Simulation summary

- tetragonal Pd₄Pt₄Sn in I4/mmm: SevenNet-l3i5 (machine-learned potential) shear modulus (Hill average) 44.27 GPa, Young's modulus (Hill average) 123.0 GPa, elastic constant C11 285.8 GPa, elastic constant C12 121.9 GPa, elastic constant C13 162.1 GPa, elastic constant C33 213.4 GPa
- tetragonal Ag₄Pt₅ in I4/mmm: PET-OMAD-S (machine-learned potential) shear modulus (Hill average) 53.23 GPa, Young's modulus (Hill average) 146.2 GPa, elastic constant C11 289.4 GPa, elastic constant C12 126.8 GPa, elastic constant C13 161.9 GPa, elastic constant C33 244.3 GPa
- Lu2S2Te in Immm: PET-OMat-S (machine-learned potential) shear modulus (Hill average) 26.25 GPa, Young's modulus (Hill average) 66.89 GPa, Poisson's ratio (Hill average) 0.274, longitudinal speed of sound in a polycrystal 3.653 km/s, transverse speed of sound in a polycrystal 2.037 km/s, elastic Debye temperature 221.2 K
- Lu4CS3 in Cmmm: PET-OMAD-S (machine-learned potential) shear modulus (Hill average) 51.38 GPa, Young's modulus (Hill average) 130.9 GPa, highest zone-centre vibration of the computed cell 425.8 cm⁻¹, Poisson's ratio (Hill average) 0.274, longitudinal speed of sound in a polycrystal 4.201 km/s, transverse speed of sound in a polycrystal 2.344 km/s
- FeGe2 in P42/mnm: PBEsol shear modulus (Hill average) 63.81 GPa, Young's modulus (Hill average) 164.7 GPa, elastic constant C11 183.0 GPa, elastic constant C12 159.0 GPa, elastic constant C13 62.62 GPa, elastic constant C33 248.4 GPa
- triclinic Zn₂HgSe₃ in P1: PET-OMat-S+D3(BJ) (machine-learned potential) shear modulus (Hill average) 23.42 GPa, Young's modulus (Hill average) 61.91 GPa, highest zone-centre vibration of the computed cell 245.2 cm⁻¹, Poisson's ratio (Hill average) 0.322, longitudinal speed of sound in a polycrystal 3.545 km/s, transverse speed of sound in a polycrystal 1.817 km/s
- trigonal GaAl₃As₂Sb₂ in P3m1: PBEsol shear modulus (Hill average) 31.05 GPa, Young's modulus (Hill average) 79.33 GPa, elastic constant C11 102.5 GPa, elastic constant C12 41.82 GPa, elastic constant C13 29.77 GPa, elastic constant C33 127.3 GPa
- rhombohedral Rb₃KIn₄Sb₄H₄ in R3m: PET-OMat-S (machine-learned potential) shear modulus (Hill average) 10.46 GPa, Young's modulus (Hill average) 26.72 GPa, elastic constant C11 46.41 GPa, elastic constant C12 17.17 GPa, elastic constant C13 8.25 GPa, elastic constant C33 28.24 GPa
- cubic HgPb₃Te₄ in Pm3̄m: r²SCAN shear modulus (Hill average) 20.76 GPa, Young's modulus (Hill average) 53.53 GPa, Poisson's ratio (Hill average) 0.289, longitudinal speed of sound in a polycrystal 2.907 km/s, transverse speed of sound in a polycrystal 1.582 km/s, elastic Debye temperature 163.2 K
- tetragonal Pd₂MgAl in P4/mmm: PET-OMAD-S (machine-learned potential) shear modulus (Hill average) 38.54 GPa, Young's modulus (Hill average) 105.1 GPa, Poisson's ratio (Hill average) 0.363, longitudinal speed of sound in a polycrystal 4.894 km/s, transverse speed of sound in a polycrystal 2.270 km/s, elastic Debye temperature 311.0 K
- rhombohedral CoPd₃Ni₃ in R3m: EAM (force field) shear modulus (Hill average) 52.29 GPa, Young's modulus (Hill average) 141.2 GPa, elastic constant C11 245.0 GPa, elastic constant C12 122.4 GPa, elastic constant C13 103.9 GPa, elastic constant C33 259.1 GPa
- tetragonal Yb₂NbAsO₈ in I4̄m2: MACE-MPA-0 (machine-learned potential) shear modulus (Hill average) 15.87 GPa, Young's modulus (Hill average) 45.04 GPa, highest zone-centre vibration of the computed cell 841.6 cm⁻¹, energy of mixing from YbNbO4 and YbAsO4 in the I41/amd structure 4.028 meV/atom, Poisson's ratio (Hill average) 0.419, longitudinal speed of sound in a polycrystal 4.375 km/s
- tetragonal BeCdSnPbAs₄ in I4̄: MACE-MPA-0 (machine-learned potential) shear modulus (Hill average) 19.75 GPa, Young's modulus (Hill average) 52.91 GPa, highest zone-centre vibration of the computed cell 477.4 cm⁻¹, energy of mixing from BeCdSn2As4 and BeCdPb2As4 in the I-42m structure -1.922 meV/atom, Poisson's ratio (Hill average) 0.339, longitudinal speed of sound in a polycrystal 3.719 km/s
- monoclinic V₂Al₃ in C2/m: HSE06 shear modulus (Hill average) 100.8 GPa, Young's modulus (Hill average) 244.2 GPa, Poisson's ratio (Hill average) 0.211
- orthorhombic Co₅PdNi₆ in Cmmm: PET-OMat-S (machine-learned potential) shear modulus (Hill average) 89.41 GPa, Young's modulus (Hill average) 231.5 GPa, Poisson's ratio (Hill average) 0.295, longitudinal speed of sound in a polycrystal 5.755 km/s, transverse speed of sound in a polycrystal 3.105 km/s, elastic Debye temperature 460.6 K
- monoclinic NaLa₂TlS₄ in P2/m: PBEsol shear modulus (Hill average) 22.30 GPa, Young's modulus (Hill average) 57.15 GPa, Poisson's ratio (Hill average) 0.281, longitudinal speed of sound in a polycrystal 3.865 km/s, transverse speed of sound in a polycrystal 2.132 km/s, elastic Debye temperature 236.3 K